First-principles data

[PBEsol] Al4Au3Pd (space group Cc) (remark: doubtful: the cell and its end members may not have kept one structure): energy of mixing from AuAl and PdAl in the Pnma structure = -27.10 meV/atom
[PBEsol] Pd7AuAl8 (space group Cm) (remark: doubtful: the cell and its end members may not have kept one structure): energy of mixing from AuAl and PdAl in the Pnma structure = -6.563 meV/atom